Within HSE06, Mg1 O9 Zr4 in C2/m is found to have a calculated minimum vertical gap between the valence and conduction bands of 5.37 eV and a calculated E$_{g}$ (with SOC) of 5.31 eV.

Ac1 Al2 La1 O6 in Fm$\bar{3}$m was studied in r²SCAN, where its magnetic moment per atom equals 0.00 μB/atom.

Within r2SCAN+rVV10, Y2Ge3Cl in Cmcm is found to have a magnetic moment per atom of 0.00 μB/atom.

Within r²SCAN, Co3Ga2Sb in P4/nmm is found to have a magnetic moment per atom of 0.00 μB/atom.

F9 Li1 Sn2 in P$\bar{3}$c1 was studied in DD-r2SCANH with spin-orbit coupling, where its DD-r2SCANH minimum direct gap minus fundamental gap equals 0.00 eV.

Within HSE06, as a correction to r2SCAN+rVV10, the (100) facet of O12 S1 W3 in P2$_{1}$ is found to have an IP (HSE06) of 10.19 eV and an electron affinity χ of the lowest-energy surface calculated with HSE06 of 7.32 eV.

The (001) facet of Ba5 O9 Sr2 in I4/mmm was studied in r²SCAN, where its H$_{2}$O adsorption energy equals -0.42 eV.

The (010) facet of F7 Ga1 Zn2 in P$\bar{1}$ was studied in r²SCAN, where its E$_{surf}$ equals 0.47 J/m².

O6 Si2 V1 in P$\bar{1}$ was studied in r²SCAN (remark: the magnetic order is undecided), where its magnetic moment per atom equals 0.11 μB/atom.

Within r2SCAN+rVV10, Ga2Al2Ge9SiO26 in P-1 is found to have a modulus of rigidity of 137 GPa and an E of 347 GPa.

LiF (lithium fluoride) in Fm$\bar{3}$m (gap: HSE06, wavelength: 589, thickness: 500) was studied in r2SCAN+rVV10 with independent particles and HSE06's gap, where absorption reaches 1 per μm, where its optical absorption edge taken at α = 1 μm⁻¹ equals 11.79 eV.

Within HSE06, GdY7Si8O28 in P1 is found to have a calculated E$_{g}$ of 6.98 eV.

The (103) surface of Li3VSe4 in I-42m was studied in r²SCAN (remark: may be polar), where its E$_{surf}$ equals 0.24 J/m².

Within r²SCAN, C3 N3 Ta5 in P$\bar{3}$1m is found to have an atomic volume of 11.6 A^3/atom.

Within r²SCAN, Ba2 La1 N6 W2 in I4/mmm is found to have a volumetric mass density of 8.27 g/cm3, an energy above the lowest-energy combination of other phases of -14 meV per atom, a cohesive energy of 5.94 eV/atom and a Fermi-level density of states of 0.11 per eV per atom.

K1 Mg2 O4 Sc1 in P2/m was studied in HSE06, where its calculated E$_{g}$ equals 5.87 eV.

Within r2SCAN+rVV10, NaLi5Au3Sn3 in P3m1 is found to have a magnetic moment per atom of 0.00 μB/atom.

Within r²SCAN, the (001) facet of H1 Hf4 N4 Ta1 in I4/m (remark: on (001), with the saddle 0.04 eV below the gas) is found to have an activation barrier E$_{a}$ for dissociative adsorption of NH$_{3}$(g) calculated with the r2SCAN functional of 0.00 eV.

Within r2SCAN+rVV10, the (100) surface of BaAg2GeS4 in I222 is found to have an E$_{surf}$ of 0.48 J/m².

Within r2SCAN+rVV10, Ac1 Cd1 Sb1 Se1 in Pmmn is found to have a ΔH$_{f}$ of -1.23 eV/atom.

Experimentally, Co(SCN)2 (C2/m) has a formation enthalpy of 101 kJ/mol (298 K). Co(SCN)$_{2}$ (cobaltous thiocyanate) in C2/m was studied in r2SCAN+rVV10, where its ΔH$_{f}$ equals 0.13 eV/atom.

GdTiNbO6 in P21/c was studied in r²SCAN, where its lowest formation energy of an A$_{B}$ + B$_{A}$ antisite defect pair equals 0.16 eV.

Within the study of doping limits (r2SCAN, against HSE06's band edges), As20 Ca1 Mg9 Si10 in P2$_{1}$ is found to have an E$_{C}$ − E$_{F}$ at the n-type doping limit of 0.77 eV, a p-type pinning level E$_{pin}$ − E$_{VBM}$ of 0.63 eV and a lower of the n-type and p-type doping limits of 0.63 eV.

Within r²SCAN, In1 V1 W8 in I4/mmm is found to have a volumetric mass density of 16.34 g/cm3, an energy above the lowest-energy combination of other phases of 54 meV per atom, a cohesive energy of 7.07 eV/atom and a Fermi-level density of states of 0.38 per eV per atom.

B1 In1 Zr1 in R$\bar{3}$m was studied in r²SCAN, where its ΔH$_{f}$ equals -0.65 eV/atom.

Ta3 Zn1 in P4/nmm was studied in r²SCAN, where its calculated E$_{g}$ equals 0.00 eV.

MoFe17NiAs10 in P2 was studied in r²SCAN, where its ΔH$_{f}$ equals -0.03 eV/atom.

Within r²SCAN, N3 Si2 Ti4 in P6$_{3}$/mmc is found to have a modulus of rigidity of 130 GPa and an E of 324 GPa.

Ga6 Gd1 O36 Sc1 Y16 in Cm was studied in r²SCAN, where its volumetric mass density equals 5.50 g/cm3, its energy above the lowest-energy combination of other phases equals 16 meV per atom and its cohesive energy equals 6.65 eV/atom.

Th1 Zr2 in P6/mmm was studied in r²SCAN, where its calculated E$_{g}$ equals 0.00 eV.

As8 Bi23 Mo1 Te24 in P1 was studied in r2SCAN+rVV10, where its volumetric mass density equals 7.63 g/cm3, its energy above the lowest-energy combination of other phases equals 99 meV per atom, its cohesive energy equals 2.78 eV/atom and its Fermi-level density of states equals 0.07 per eV per atom.

Within r²SCAN, Ge1 N1 Zr3 in Cmcm is found to have an equilibrium crystal shape (ECS) elongation of 1.18, a flatness of the Wulff polyhedron of 1.03, a percentage of total facet area from the dominant form in the equilibrium morphology of 46 %, an area-averaged γ of the equilibrium crystal shape (ECS) of 1.87 J/m², a formation energy at a particle size of 5 nm of -1.047 eV/atom and an equilibrium morphology sphericity of 0.92.